Compound & Case & Method & Remark & Result \\
\hline
(10-10)-oriented β-Si$_{3}$N$_{4}$ covered by NH$_{2}$ and NH species at respective areal densities of 4.5 and 4.5 per nm² & etch step (*N)3Si(NH2) + HCl(g) → (*N)3SiCl + NH3(g) (HCl replacing NH2), 1.32 nm² cell & HSE06-D3(BJ)//r2SCAN+rVV10 with a ωB97M-V cluster correction & r2SCAN+rVV10 missed its lab check on barriers; a higher saddle may lie on the way; a lower path may exist; the saddle covers only a later part of the step; the saddle covers only part of the step & backward barrier from the surface-bound products 0.63 eV \\
Br-substituted a-Al$_{2}$O$_{3}$ (initially bare, 5.4 O nm⁻² replaced, 2 Br for each) & 1.11 nm² cell & r2SCAN+rVV10 & a rebuilt layer, which a real surface needn't reach; one patch of a glass that a learned potential made; the slab may be too thin & mean Bader charge before the modification, lifted surface Al bonded to 1 Br of the added atoms 2.57 e; mean Bader charge on the modified surface, lifted Al bonded to 1 added Br 2.54 e; mean bond length before surface treatment for the retained back bonds to oxygen of a lifted surface aluminum atom binding 1 added Br 1.767 Å; average length of the intact Al–O back bonds after surface modification (lifted surface Al bonded to 1 added Br) 1.805 Å \\
In-Ga-Zn oxide (amorphous, 1:2:1 metal atomic ratio) & Ga atom (bonded to 4 O; 3.76 Å from the defect) at interstitial H (charge -1; as a hydroxyl; nearest metals Zn at 2.5 Å, Zn at 2.5 Å, Ga at 2.6 Å, Ga at 2.6 Å and Ga at 2.9 Å) & HSE06 on r2SCAN geometries & such values missed their lab check; a learned potential made the glass; metals trap two of the electrons, and in HSE06 such forms are almost never as stable as charge +1; includes a lasting rearrangement of the glass & ⁷¹Ga C_Q 14.7 MHz \\
AcOOH-mediated oxidation of the silicon model compound Si(OH)$_{3}$–SiH$_{2}$SiH$_{3}$ at its Si–Si bond in water & 3 further explicit waters, etchant at 1 mol/L, multistep oxidation & ωB97M-V/SMD//B3LYP-D4 & this method missed its lab check; the change with temperature is unreliable & activation free energy at 80 °C (largest rise from the reactants or any earlier minimum) 86.6 kJ/mol; log10 of the reaction rate per bond in 1/s from the Eyring equation at 80 °C with 1 M etchant 0.1 \\
gallium monophosphide & $\mathrm{Cd_{Ga}}$–$\mathrm{Cd_{Ga}}$, in its lowest form at each charge & HSE & the pair may not be bound; not checked against measurements & relaxation volume in charge state -2 with the Fermi level at the valence band maximum 18.5 Å3; relaxation volume ΔV$_{rel}$ of the -2 charge state, Fermi energy at the conduction band edge 25.0 Å3; (dE_f/dε_∥)_min over orientations, (001) biaxial strain, tension positive, q = -2, E$_{F}$ = E$_{VBM}$ -121 meV/%; largest (most positive) strain derivative of the formation energy among defect orientations, (001) biaxial tension, charge state -2, Fermi level at the valence band maximum -105 meV/%; minimum ∂E$_{form}$/∂ε over orientations, uniaxial tension along [110] with lateral relaxation, charge state -2, Fermi level at E$_{v}$ -59 meV/%; maximum strain derivative of the defect formation energy over orientations, uniaxial tension along [110], charge state -2, Fermi level at the VBM -48 meV/% \\
amorphous Ga-Zn-O with Ga:Zn = 1:1 & O atom (bonded to 1 Ga and 3 Zn; 3.76 Å from the defect) at interstitial H (charge +1; as a hydroxyl; nearest metals Zn at 2.3 Å, Ga at 2.3 Å, Zn at 2.4 Å, Ga at 2.6 Å and Ga at 2.6 Å) & LAK on r2SCAN geometries & such values missed their lab check; a learned potential made the glass & NQCC C_Q for ¹⁷O 2.09 MHz \\
clean Rh(111) & ordered monolayer of the phosphonic acid C6H7O3P (R-PO(OH)2 → RPO3* + H2, R = phenyl), 3.22 molecules per nm², 1 per cell & rev-vdW-DF2 & this kind of calculation missed its lab check & film thickness from the topmost atom of the uncoated substrate to the topmost atom of the monolayer, ignoring hydrogen 7.1 Å \\
amorphous In-Zn-O with In:Zn = 1:2 & O atom (neighbours Zn at 1.99 Å (which has 4 O), Zn at 2.07 Å (4 O), In at 2.10 Å (5 O), In at 2.11 Å (5 O)), defect-free, quenched sample 6, 1 eV broadening, energy scale calibrated to ZnO's measured peak & r2SCAN with half a core hole & not checked against measurements; a learned potential made the glass & O K-edge σ$_{abs}$ at peak 1 of 3 0.92 Mb; X-ray absorption cross-section σ at the 2nd of 3 O K-edge peaks 0.83 Mb; O K-edge XAS peak height (absolute cross section, 3rd of 3 peaks) 1.00 Mb \\